PBEsol gives a neutral Br-on-Cl antisite in Sr2H2ClBr [P4mm] (24-atom cell, from the pure elements) an E_form of 0.38 eV.

LDA gives rhombohedral CdZn4S5 (11-20) [No. 160] (slab thickness = 5.8 Å) a valence band maximum below the vacuum level of 6.37 eV.

r2SCAN predicts that tetragonal NbCo2Al (110) [No. 123] (slab thickness = 4.0 Å) (remark: doubtful: it includes the strain energy of another functional's geometry) has a surface energy σ of 2.32 J m⁻².

r2SCAN predicts that Al substituting for Sn in Ba2ZrSnO6 [Fm-3m] (1 in 4) has an a-axis lattice constant of 8.284 Å, a mean dopant-site bond length (CN = 6) of 1.990 Å and a change in average atomic volume of -1.688 %.

MACE-MPA-0 (machine-learned potential) gives tetragonal NiCu5 [No. 123] an average volume per atom of 11.9 A^3/atom.

AM05 gives the Zn_{Sb} defect (site 2 of 2) in rhombohedral GeSb2Se2Te2 [No. 160] (substituted fraction x = 1/8) a calculated HOMO-LUMO energy gap ΔEHL of 0.000 eV.

HSEsol predicts that the (001) surface of HfTiO4 [P2/c] (5.1 Å film) has a calculated smallest direct gap of 4.579 eV.

LDA gives the V_{Mg}^{0} defect in wurtzite-derived MgGeN2 (periodic cell with 32 atoms) a total spin magnetic moment of the cell of 2 Bohr magnetons and a maximum local spin moment of 0.268 Bohr magnetons.